{"formula": "Al1 N4 Nb1 Zn2", "sg": "I4̄", "xc": "r2SCANh", "calculated energy gap [eV]": 3.8}
{"formula": "Na2 O7 W2", "sg": "Cm", "xc": "r2SCAN+U", "mass density [g/cm3]": 5.82, "signed distance to the hull of all other phases (positive above) [meV per atom]": 37}
{"formula": "Mg5 O9 V4", "sg": "Immm", "xc": "r2SCAN", "formation enthalpy [eV/atom]": -2.6}
{"formula": "K1 Nb1 O6 W1", "sg": "P3", "xc": "r2SCAN", "e_33,max [C/m²]": 0.07, "piezoelectric charge coefficient d_33 along the direction of its maximum [pC/N]": 1.5, "maximum longitudinal piezoelectric voltage coefficient [mV m/N]": 14.2, "max. piezoelectric shear coefficient d_shear [pC/N]": 3.1, "hydrostatic piezoelectric coefficient d_h [pC/N]": 0.7, "maximum thickness-mode coupling k_t² for longitudinal bulk acoustic waves [%]": 0.1}
{"formula": "Ba14 Er5 Nb1 O24", "sg": "R3̄", "xc": "HSE06", "mass density [g/cm3]": 6.78, "signed distance to the hull of all other phases (positive above) [meV per atom]": 33}
{"formula": "F1 O1 V1", "sg": "P2₁/c", "xc": "r2SCAN+rVV10", "total magnetic moment per atom [μ_B/atom]": 0.0}
{"formula": "CsCl-type TlBr", "xc": "r2SCAN", "total magnetic moment per atom [μ_B/atom]": 0.0}
{"formula": "C1 Ge1 Mn2 Th1", "sg": "Cmcm", "case": "double counting: fixed, kelvin: 600", "xc": "PBEsol+DMFT at 600 K with a fixed double counting", "proportion of states on the magnetic ions at the poorer edge of the DMFT band gap, defined as 0 if the gap is absent or set by a broad band [%]": 0.0}
{"formula": "Ga1 La3 N3 Sb1", "sg": "P6₃/m", "case": "ISPIN = 1", "xc": "r2SCAN+rVV10", "calculated energy gap [eV]": 1.2}
{"formula": "Cl4 In2 Mn1", "sg": "I4/mmm", "xc": "r2SCAN+U+rVV10", "formation enthalpy [eV/atom]": -1.2}
{"formula": "Tl3SbTe4", "sg": "I-43m", "xc": "r2SCAN+rVV10", "mass density [g/cm3]": 7.52, "signed distance to the hull of all other phases (positive above) [meV per atom]": 55, "crystal binding energy relative to isolated atoms [eV/atom]": 2.69}
{"formula": "Ba2 La2 Mn4 O11", "sg": "Cmmm", "xc": "r2SCAN+U", "formation enthalpy [eV/atom]": -2.8}